DFT-r2SCAN gives tetragonal LaTiPt2Zn (I-4m2, #119) an absorption cross section per particle volume (C_abs/V) for a small sphere immersed in water, 400 to 700 nm of 17 μm²/μm³ and an absorption cross section per particle volume (C_abs/V) for a small sphere immersed in water, 700 to 1350 nm of 6.3 μm²/μm³. r²SCAN+rVV10 predicts that tetragonal La4Pd3Te8 (P-4m2, #115) has an absorption cross section per particle volume (C_abs/V) for a small sphere immersed in water, 400 to 700 nm of 15 μm²/μm³ and an absorption cross section per particle volume (C_abs/V) for a small sphere immersed in water, 700 to 1350 nm of 8.2 μm²/μm³. r²SCAN+rVV10 predicts that BaSrNi3 (P3m1) has an absorption cross section per particle volume (C_abs/V) for a small sphere immersed in water, 400 to 700 nm of 26 μm²/μm³ and an absorption cross section per particle volume (C_abs/V) for a small sphere immersed in water, 700 to 1350 nm of 8.1 μm²/μm³. DFT-r2SCAN gives Ba2Ag3In6 (P-62m) an absorption cross section per particle volume (C_abs/V) for a small sphere immersed in water, 400 to 700 nm of 16 μm²/μm³ and an absorption cross section per particle volume (C_abs/V) for a small sphere immersed in water, 700 to 1350 nm of 4.6 μm²/μm³.